Calculated properties

InCu₃O₂ (R3̄m) by MACE-MPA-0 (machine-learned potential) => C11 59.46 GPa, C12 50.16 GPa, C13 29.75 GPa, C33 43.29 GPa, C44 -4.95 GPa